Computed values

At the PBEsol level, a 2D form of MoSe2 (molybdenum diselenide) (bilayer, parallel stacking, Se above a hollow site) shows a computed band gap of 1.18 eV.

At the LDA level, a 2D form of Zn2AsBr (bilayer, one layer rotated by 180°, Br directly above Br) shows a binding energy of the two layers of 0.156 J/m².

According to PET-OMat-S+D3(BJ) (machine-learned potential), V2Cs2I3Br3 (P-6m2) (1/1 SL) has a formation energy of -1.31 eV per atom.

At the r2SCAN+D3(BJ) level, CdMg2As2 (P-4m2) shows a density of states within about 0.4 eV of the Fermi level of 0.096 states/eV per atom.

According to PET-MAD-S 1.6 (machine-learned potential), NaBaLi4Si2 (Pmm2) (1/1 SL) has an elastic Debye temperature of 334.0 K.

According to PBE+D3(BJ), a sheet of HfSTe has an ionization potential of 5.24 eV.

According to SCAN, CoCuMn2Ge2 (P-6m2) has a density of states within about 0.4 eV of the Fermi level of 0.496 states/eV per atom, a spin polarisation near the Fermi level of -26.88 % and a largest spin moment on one atom of 3.498 μB.

At the TPSS level, HfZrMo2N4 (P-6m2) (2 + 2 superlattice) shows a density of states within about 0.4 eV of the Fermi level of 0.280 states/eV per atom.

According to PBEsol, MnCrN2F2 (Cmm2) (2 + 2 superlattice) has a density of states within about 0.4 eV of the Fermi level of 0.298 states/eV per atom, a spin polarisation near the Fermi level of 70.22 % and a largest spin moment on one atom of 2.987 μB.

According to LDA, a sheet of WS2 (two layers, parallel, S over S) has an ionization potential of 5.82 eV.

At the PBE level, PdRu (R-3m) (2/2 SL) shows a density of 11.86 g/cm³, a mean distance to the nearest neighbour of 2.656 Å, a lattice constant a of 2.732 Å, a lattice constant c of 26.96 Å, a mean distance from Pd to its 12 nearest neighbours of 2.770 Å and a mean distance from Ru to its 12 nearest neighbours of 2.708 Å.

At the MACE-MPA-0 (machine-learned potential) level, 2H delafossite copper aluminum oxide shows a formation energy of -2.21 eV per atom.

According to PET-OMAD-S (machine-learned potential), WSiC2 (I-42d) has a volume of 11.6 Å³ per atom.

At the PBE+D4 level, a sheet of Bi2Se3 shows an electron affinity of 5.00 eV.

At the MACE-MPA-0 (machine-learned potential) level, Zr2SnSiO8 (I-4m2) shows a shear modulus (Hill average) of 62.81 GPa, a Young's modulus (Hill average) of 169.9 GPa, an elastic constant C11 of 310.3 GPa, an elastic constant C12 of 89.49 GPa, an elastic constant C13 of 138.9 GPa and an elastic constant C33 of 403.8 GPa.

According to LDA, ordered Sn0.75Si0.125Ge0.125 (P-4m2) (3/3 SL) has a density of states within about 0.4 eV of the Fermi level of 0.087 states/eV per atom.

At the PBE+D3(BJ) level, a 2D form of ScSbTe3 (double layer, interlayer rotation 180°, Te at the Sb top site) shows a binding energy of the two layers of 0.409 J/m².

At the PBE level, Zr2TiHfN4 (P2/m) (2/2 SL) shows a volume of 11.5 Å³ per atom.

According to PBEsol, NiMnCo4Fe2 (P4/mmm) (1/1 SL) (remark: doubtful) has a volume of 10.5 Å³ per atom.

At the r²SCAN level, ordered Cd0.5Hg0.5S (Pmc21) (1/1 SL) shows a volume of 25.8 Å³ per atom.

At the PBE level, ZnCd2Pt (Pmm2) shows a density of states within about 0.4 eV of the Fermi level of 0.341 states/eV per atom.

At the rev-vdW-DF2 level, PbGeZn2O4 (P4mm) (1/1 SL) (remark: doubtful) shows a hole mass (harmonic mean over directions) of 0.861 m_e.

At the rVV10 level, Al2GaTiSb2As2 (Pmm2) (4/4 SL) shows a largest spin moment on one atom of 0.807 μB.

At the HSE06@PBE level, a 2D form of WSeTe (remark: doubtful) shows an electron affinity of 2.84 eV.